Calculated properties

RPBE on rescaled PBEsol geometries predicts that a free-standing 0.8 nm thick (110) film of CoAl in Pm-3m (4 atomic layers, with 8.9 Cl atoms/nm² adsorbed in an ordered layer on the top face) (remark: not checked against measurements; the adsorbed atoms are so close that they probably repel and overlap) has a [E(slab + n Cl) − E(slab) − (n/2) E(Cl2)]/n without ZPE of -1.39 eV.
PBEsol on rescaled r²SCAN geometries predicts that a substrate-free layer, 0.72 nm thick, parallel to the (110) plane of cubic scandium trialuminide (Al3Sc) in Pm-3m (thickness 5 atomic layers, two Al-terminated surfaces, plus an ordered top-side Cl adlayer, areal density 4.2 at./nm²) (remark: not checked against measurements) has a [E(slab + n Cl) − E(slab) − (n/2) E(Cl2)]/n without ZPE of -2.70 eV.